crystal; symmetry; case; functional; remark; result; observed
Tl₂InSbS₄; No. 111; -; DFT (r2SCAN); -; directional harmonic mean hole mass ⟨1/mh*⟩⁻¹ 0.652 m_e; -
Ge3Sn3N8; P-6; -; hybrid DFT (HSE06); -; calculated direct band gap 1.842 eV; -
CrNbSe₂O₁₀; No. 75; on the lattice of CrNbS2O10; DFT-PBE; -; calculated band gap Eg 0.00 eV; -
Hf₂ZrCN₂; No. 156; -; DFT-PBE; -; E_form -1.54 eV atom⁻¹; -
PtNiGe₂; No. 11; -; r2SCAN+rVV10; doubtful: it includes the strain energy of another functional's geometry; E_form -0.40 eV atom⁻¹; -
AlIn2GaN2As2; P2; +1.6% uniaxial strain along [010], other dimensions held; MACE-MPA-0 (machine-learned potential); -; "total energy per atom referenced to zero strain 1.642 meV atom⁻¹; applied uniaxial stress (σ > 0 for tension) 1.725 GPa"; -
ordered W₀.₂₅Mo₀.₇₅S₂; No. 187; -; PET-OMat-S+D3(BJ) (machine-learned potential); -; K0 60 GPa; -
MnFePtNi9; Amm2; +1.2% biaxial strain in the (001) plane; DFT-PBEsol; -; volume per atom 11.2 Å³/atom; -
Pb₂AlNbO₆; No. 123; -; MACE-MPA-0 (machine-learned potential); -; K0 166 GPa; -
SrCaHf₂O₆; No. 44; -; SevenNet-l3i5+D3(BJ) (machine-learned potential); -; K0 164 GPa; -
tetragonal SrSnO3; I4/mcm; -; hybrid DFT (HSE06); -; calculated band gap Eg 3.08 eV; SrSnO3 (orthorhombic perovskite, Pnma): band gap = 4.27 eV (indirect)
BaSrZr₂O₆; No. 25; -; rigid-ion Morse (force field); "doubtful; without LO-TO splitting"; ω_max(Γ) 871 1/cm; -
ordered W₀.₅Mo₀.₅O₃; -; 2D slab, +1.5% uniaxial strain along a shortest lattice vector; DFT-PBE; doubtful; EA 6.94 eV; -
InBAsSb; No. 25; +1% biaxial strain in the (001) plane; DFT-PBEsol; doubtful; "c-axis lattice parameter 6.319 Å; strain component in the direction normal to (001) -1.561 %"; -
GaSbSeTe₂; No. 160; -; PBE+D3(BJ); -; E_form -0.21 eV atom⁻¹; -
HfSiO₄ (hafnium orthosilicate); No. 164; -; DFT-PBE; -; "unit-cell edge length a 5.552 Å; c-axis lattice parameter 10.19 Å; density ρ 3.304 g/cc; mean nearest-neighbour (NN) spacing 1.748 Å; d_min(Si–first shell) 1.626 Å; longest Si bond length in the first coordination shell 1.673 Å"; HfSiO4 (hafnon, I41/amd): density = 6.97 g/cm³ (calculated from X-ray cell, synthetic)